{"compound": "amorphous TiO2 with 4.1 OH per nm², carrying the product of O-H* + Ru(EtCp)2 → O-Ru(EtCp)* + EtCpH", "system": "H2 adsorbed, 1.46 nm² cell", "method": "HSE06-D3(BJ)//r²SCAN+rVV10", "remark": "not checked against measurements; includes a rearrangement of the surface; one patch of a glass that a learned potential made; the adsorbed molecule has a nearly broken bond", "molecular ΔE_ads (negative for binding) [eV]": -0.43}
{"compound": "Ge-doped polar orthorhombic ZrO₂ (Pca2₁) with Ge on 6.25% of cation sites", "system": "ε_biax = +2%, (111) film, one Zr₃₀Ge₂O₆₄ SQS, monodomain, axes: 1 long, 3 along P (P = 0 in fluorite)", "method": "r²SCAN+rVV10", "remark": "not checked against measurements; the polar phase is strongly distorted", "substrate-clamped piezoelectric constant d33,f in the out-of-plane direction [pm/V]": 1.89}
{"compound": "N substituting for one Ir atom in the first layer of the Ir(100) surface", "system": "N moves off-site on relaxation", "method": "rev-vdW-DF2", "remark": "the real surface reconstructs, unlike this one", "height h of N above the top atoms of the bare surface [angstrom]": 0.79, "displacement Δr of N from its nominal lattice site [angstrom]": 2.25, "distance between N and the closest Ir atom [angstrom]": 1.98, "N Bader charge [e]": -0.73, "largest atomic displacement in the host lattice [angstrom]": 0.13}
{"compound": "an adlayer of atomic F on Si-terminated C54-TiSi2(111)", "system": "1.36 nm² cell", "method": "RPBE//rev-vdW-DF2", "remark": "not checked against measurements; the surface itself rearranges; at best metastable in rev-vdW-DF2; lies above a mixture of thinner and denser layers in rev-vdW-DF2; may be far too high, as forms that rebuild the surface were set aside", "mean formation energy per adsorbate at 13.2 per nm², against F₂(g) [eV]": -3.55}
{"compound": "WF₆ on fluorinated β-Ga₂O₃(010) (2.9 terminal F and 8.7 bridging F per nm²)", "system": "adsorbed as the whole molecule, 0.73 per square nanometre", "method": "r²SCAN+rVV10", "remark": "not checked against measurements; the surface is metastable, as it has a lower form", "binding energy to the surface (negative if bound) [eV]": -1.10}
{"compound": "anatase TiO₂ supercell of 8 formula units with 1 Ga and 1 V substituting for Ti", "system": "most stable configuration found, cell and ions fully relaxed, P4̄2m symmetry, ideal anatase axes (a ≤ b), single-domain response at fixed strain, T = 0 K", "method": "r²SCAN+rVV10 with PBEsol's Born charges and ε∞", "remark": "this method missed its lab check", "large-signal permittivity along b over ±1 MV/cm": 64.3, "b-axis polarization induced by an electric field of 1 MV/cm [μC/cm2]": 5.61, "dielectric energy density at an applied field of 1 MV/cm in the b direction [J/cm³]": 2.71}
{"compound": "SiHMe3 adsorbed on bare TiN(111), ending in Ti", "system": "adsorbed as the whole molecule, 1.08 per square nanometre", "method": "r²SCAN+rVV10", "remark": "the slab's magnetism is unchecked; the slab's magnetism is probably much exaggerated; at best metastable, as a reacted form is lower in r2SCAN+rVV10", "closest bonding distance of adsorbate H to surface Ti [angstrom]": 2.02, "largest change in silicon-hydrogen bond length on adsorption [angstrom]": 0.170}
{"compound": "CrB-type VB", "system": "single-crystalline, specularity parameter p = 0, average over crystal orientations", "method": "RPBE + a Boltzmann size-effect model", "remark": "not checked against measurements; its bulk resistivity comes from a calculation that missed its lab check", "resistivity of a 5 nm wide square wire at 295 K [μΩ-cm]": 38.2, "resistivity of a 10 nm wide square wire at 295 K [μΩ-cm]": 24.5, "resistivity of a 20 nm wide square wire at 295 K [μΩ-cm]": 17.4, "resistivity of a 50 nm wide square wire at 295 K [μΩ-cm]": 13.2}
{"compound": "interstitial Cu at the Σ13 (510)[001] symmetric tilt grain boundary in diamond-cubic Si", "system": "charge +1, one solute atom per 1.51 nm²", "method": "HSE06", "remark": "not checked against measurements; no finite-size charge correction", "solute binding energy at the most stable site relative to an interstitial site in bulk Si, negative if bound [eV]": -0.40}
{"compound": "0.25 ML O(hcp)/Ru(0001)-(2×2)", "system": "surface Ru atom (bonded to O and 9 Ru, and to Ga of the adsorbate; 1.1 Å below the adsorbate-free surface's top heavy atom; one of 3 alike) beside reacted GaMe3 (split into CH3Ga (on Ru) and 2 × CH3 (on Ru)), surface coverage 0.99 nm⁻²", "method": "PBEsol ΔSCF on r²SCAN+rVV10 geometries", "remark": "its lab check passed, but had no case like this; other products may be lower", "binding energy E_b of the ruthenium 3d5/2 level with respect to the Fermi energy after calibration to one experimental line [eV]": 279.89, "Ru 3d5/2 binding energy shift relative to the substrate peak [eV]": -0.10}
{"compound": "a-Ga-Zn-O (cation ratio Ga:Zn = 1:1)", "system": "O atom (bonded to 2 Ga and 1 Zn at 1.86 to 1.96 Å) (the lower in coupling of 2 such), melt-quench model no. 1, without defects", "method": "r²SCAN", "remark": "such values missed their lab check; a learned potential made the glass", "electric quadrupole coupling constant C_Q of the O-17 nucleus [MHz]": 6.06, "EFG tensor asymmetry": 0.68}
{"compound": "rutile SnO2", "space_group": "P42/mnm", "system": "interstitial Pt", "method": "DD-RSH-CAM", "d_min(Pt–O), q = +4 [angstrom]": 1.95, "d_min(Pt–O), q = +3 [angstrom]": 1.96, "d_min(Pt–O), q = +2 [angstrom]": 1.96}
{"compound": "clean Mo(110) surface", "system": "reaction Mo(PhEt)2 → C16H19Mo* + H* (by C-H scission; Mo(PhEt)2 = bis(ethylbenzene)molybdenum) at a full inhibitor layer of butanethiol (bound by BuSH → C4H9S* + ½ H2; 5.9 per nm²), less one molecule per cell,, A = 1.54 nm² per cell", "method": "optB88-vdW//r²SCAN+rVV10", "remark": "not checked against measurements; a structure isn't fully relaxed; an unconfirmed saddle", "saddle-point energy relative to the isolated reactants [eV]": 1.10, "inhibitor-induced shift in transition-state energy (inhibited minus uninhibited surface, each at its best site) [eV]": 3.96}
{"compound": "N on O's site in amorphous In-Ga-Zn oxide (In:Ga:Zn = 3:1:2)", "system": "at an O site originally bonded to Ga at 1.85 Å, Zn at 2.02 Å, Zn at 2.05 Å, In at 2.11 Å", "method": "HISS", "remark": "a learned potential made the glass; not checked against measurements, and a related check on crystals missed; a single hole may be bound too weakly; one site in one model", "(1−/0) acceptor level below the conduction band [eV]": 1.09, "(1−/0) acceptor level above the valence band [eV]": 1.96}
{"compound": "the gas-phase ion-pair formation e⁻ + SiH2(NMe2)2 → SiH(NMe2)2⁺ + H⁻ + e⁻", "method": "PBE0-D3(BJ)//ωB97X-D3(BJ)", "remark": "not checked against measurements", "thermodynamic threshold energy at 0 K [eV]": 8.64}
{"compound": "gaseous TiEt", "system": "name: ethyltitanium", "method": "binary-encounter-Bethe (BEB) theory on Hartree-Fock orbitals with an ωB97M-V threshold", "remark": "not checked against measurements; Hartree-Fock's electronic state may differ from DFT's", "total electron impact ionisation cross-section at 8 eV [Å²]": 0.654, "total electron impact ionisation cross-section at 10 eV [Å²]": 1.42, "total electron impact ionisation cross-section at 12 eV [Å²]": 2.29, "total electron impact ionisation cross-section at 15 eV [Å²]": 3.70, "total electron impact ionisation cross-section at 20 eV [Å²]": 6.04, "total electron impact ionisation cross-section at 30 eV [Å²]": 8.82}
{"compound": "Ia-3 phase of In₂O₃ in which niobium substitutes for 6.25% of the indium atoms (1.9×10²¹ dopants per cm³)", "system": "charge-neutral periodic doping, site bonded to 6 oxygen atoms, cell fixed to the undoped r2SCAN lattice, dopant site symmetry 2, no spin-orbit interaction", "method": "HSE06 on r²SCAN geometries", "remark": "not checked against measurements; another form is close in energy, and other methods may prefer it", "mean energy of the lowest majority-spin Nb d level in the conduction band (above the valence band edge) [eV]": 3.50, "bottom of the lowest majority-spin Nb d level in the conduction band (above the valence band edge) [eV]": 3.40, "top of the lowest majority-spin Nb d level in the conduction band (above the valence band edge) [eV]": 3.54, "occupancy of the lowest majority-spin Nb d level in the conduction band [%]": 100, "share on Nb of the lowest majority-spin Nb d level in the conduction band [%]": 73}
{"compound": "gas-phase dissociative electron attachment e⁻ + Mo(iPrCp)2H2 → Mo(iPrCp)H2⁻ + iPrCp", "method": "r²SCAN-D4//ωB97X-D3(BJ)", "remark": "not checked against measurements; the double hybrid and the other functionals disagree; a ground state's spin is unsure", "thermodynamic threshold energy at 0 K [eV]": 3.66}
{"compound": "amorphous In-Ga-Zn oxide (In:Ga:Zn = 1:1:4)", "system": "Zn atom (neighbours O at 1.91, 1.98 and 1.99 Å; nearest metal Ga at 2.71 Å; 2.99 Å from the defect) at an O vacancy holding one H (charge 0; as H on metal; the missing O was bonded to 2 Ga and 2 Zn; nearest metals Zn at 1.4 Å, Ga at 1.9 Å, Ga at 2.3 Å, Zn at 2.6 Å and Zn at 3.0 Å)", "method": "LAK on r²SCAN geometries", "remark": "a learned potential made the glass; this form is never the stable one in HSE06", "spin-up minus spin-down s-electron count in the atomic PAW sphere [electrons]": 0.044, "atomic p spin population (PAW sphere) [electrons]": 0.060, "d contribution to the atomic spin moment inside the PAW sphere [electrons]": 0.016}
{"compound": "gaseous GaCl2", "method": "PBE0-D3(BJ)", "d_Ga-Cl (central atom-ligand bond) [angstrom]": 2.154, "central Ga atomic charge from intrinsic atomic orbitals [e]": 0.58, "QTAIM charge on the central Ga [e]": 1.10}
{"compound": "aqueous Si–N bond cleavage in Si(NH₂)₂F-NHSiH₃ (Si3N4 cluster model) by H2O with the assistance of H₃PO₄", "system": "associative pathway, 3 additional explicit waters, etchant concentration 1 mol/L", "method": "PBE0-D3(BJ)/SMD//B3LYP-D4", "remark": "this method missed its lab check", "INT6 adduct free energy at 25 °C referenced to infinitely separated reactants [kJ/mol]": -39.6, "Gibbs energy of the seventh transition state relative to the separated reactants (2 H transfers, 25 °C) [kJ/mol]": -34.8, "relative Gibbs energy of adduct IM7 at 25 °C (separated reactants = 0) [kJ/mol]": -76.4, "Gibbs energy of the eighth transition state relative to the separated reactants (Si-N breaks, 25 °C) [kJ/mol]": -39.4, "ΔG of the product complex vs. separated reactants (25 °C) [kJ/mol]": -89.6}
{"compound": "AlCl₃ adsorbed on monolayer MoSe₂ (freestanding)", "system": "adsorbed as the whole molecule, 0.66 per square nanometre", "method": "r²SCAN+rVV10", "closest bonding distance of adsorbate Al to surface Se [angstrom]": 2.65, "largest change in aluminum-chlorine bond length on adsorption [angstrom]": 0.032}
{"compound": "titanium osmium silicide (TiOsSi)", "space_group": "Ima2", "system": "DFT-r2SCAN optimised structure, c_0 < a_0 < b_0", "method": "HSE06 + Boltzmann transport with a constant relaxation time", "remark": "the same calculation in r2SCAN missed its lab check on Hall coefficients for a constant mean free path; a component's sign depends on the scattering that is assumed; so anisotropic that a polycrystal's value can lie far from the mean", "ordinary Hall coefficient for B ∥ a and ω_cτ ≪ 1 at 295 K (R_H < 0 for electrons) [×10⁻¹⁰ m³/C]": -12.1, "ordinary Hall effect (OHE) coefficient in a weak b-axis magnetic field at 295 K (negative for electrons) [×10⁻¹⁰ m³/C]": 8.90, "low-field ordinary R_H (295 K, H ∥ c) [×10⁻¹⁰ m³/C]": -2.19, "direction-averaged initial slope dρ_H/dB of the ordinary Hall resistivity at 295 K (negative if electron-like) [×10⁻¹⁰ m³/C]": -1.79}
{"compound": "a-Si₂N₂O (NH₂: 1.7 nm⁻², OH: 3.4 nm⁻², NH: 3.4 nm⁻²)", "system": "reaction O-H* + MoOCl4 → O-MoOCl3* + HCl, surface cell area 1.18 nm², p = 10 Pa", "method": "transition-state theory on rev-vdW-DF2//r²SCAN+rVV10", "remark": "this method missed its lab check on sticking probabilities; its edge-sharing tetrahedra may be unusually reactive; one patch of a glass that a learned potential made; the adsorbed by-product has given its proton to another atom; the slab has a lower form", "base-10 logarithm of the reverse rate coefficient in s⁻¹ at 250 °C": 9.5}
{"compound": "halite-type ZnO with magnesium replacing 25% of the host cations", "system": "cell and ions relaxed to zero stress, single Zn₃₆Mg₁₂O₄₈ SQS cell", "method": "LDA", "remark": "the same calculation in r2SCAN+rVV10 missed its lab check", "energy difference from the wurtzite phase, E − E_wurtzite [meV per formula unit]": 92.7}
{"compound": "C", "space_group": "Fd-3m", "system": "interstitial N, neutral, 1 unpaired electron, 1e20 defects/cm³", "method": "r²SCAN + T-matrix and Boltzmann transport", "remark": "this method missed its lab check; leaves out scattering by the defect's spin or reorientation", "phonon thermal conductivity at 300 K with mean free paths limited to 20 nm by boundary scattering [W/(m·K)]": 63.6, "phonon thermal conductivity at 300 K with mean free paths limited to 100 nm by boundary scattering [W/(m·K)]": 177, "phonon thermal conductivity at 300 K with mean free paths limited to 1000 nm by boundary scattering [W/(m·K)]": 395}
{"compound": "rutile GeO₂", "space_group": "P4₂/mnm", "system": "hafnium substitutional on germanium (HfGe), neutral, defect concentration 1 × 10²⁰ cm⁻³", "method": "HSE06 (partly with r²SCAN force constants) + T-matrix and Boltzmann transport", "remark": "the same calculation in r2SCAN missed its lab check", "κ_L (⊥ c, 300 K) [W/(m·K)]": 31.0, "κ_L ∥ c at 300 K [W/(m·K)]": 50.5}
{"compound": "decomposition of surface-bound H₂O to surface-bound OH and hydrogen adatom on Co(0001)", "method": "harmonic transition-state theory on rev-vdW-DF2", "remark": "this method missed its lab check on barriers", "base-10 logarithm of the forward reaction rate constant in s⁻¹ at 200 °C": 4.8, "base-10 logarithm of the forward reaction rate constant in s⁻¹ at 300 °C": 6.1, "base-10 logarithm of the forward reaction rate constant in s⁻¹ at 400 °C": 7.0, "log10 of the reverse rate coefficient in s⁻¹ per surface site at 300 °C, for unit coverages of the reacting species": 0.7, "log₁₀ of the surface reaction probability per collision from the gas phase at 300 °C": -5.3}
{"compound": "Ce-doped tetragonal Hf₀.₅Zr₀.₅O₂ (P42/nmc) with 12.5% of the cation sites substituted", "system": "in-plane cell vectors of the polar phase's (111) plane scaled by +2% biaxial strain, own orientation of lowest energy, one special quasi-random Hf₁₄Zr₁₄Ce₄O₆₄ cell", "method": "r²SCAN+rVV10", "remark": "the tetragonal cell is distorted, and is tetragonal only on average", "effective CN of O": 3.3, "d_mean(O), bond length [angstrom]": 2.159}
{"compound": "SiCl₂OC(CH₃)(CHC(CH₃)(O)) on the Co/Si-terminated CoSi(100) surface", "method": "rev-vdW-DF2", "remark": "this method missed its lab check", "formation energy with gas-phase CH₄, H₂O, SiH₄, HCl and H₂ molecules as reference [eV]": 0.35}
{"compound": "the gas-phase reaction Hf(CH3)2Cp2 → Hf(CH2)Cp2 + CH4", "method": "transition-state theory on PBE0-D3(BJ) with Lindemann falloff", "remark": "the same calculation in ωB97M-V missed its lab check on main-group rates; the saddle lies below the separated products", "log10(k/s⁻¹) at 300 °C and 100 Pa N₂": -3.2}
{"compound": "β-Si3N4", "space_group": "P63/m", "system": "B on Si's site next to interstitial H, net spin 0 μB at charge 0 and 1 μB at charge -1, in a metastable form at charge 0", "method": "r²SCAN + one-dimensional multiphonon theory with HSE06 coupling", "remark": "a lower electronic state was found; one charge is never the lowest (negative U); one vibration describes it poorly; from an extrapolated curve; such values missed their lab check badly, and real capture can be far faster", "electron-capture cross section of the 0 charge state at 300 K, direct multiphonon process [cm²]": 1.7e-20}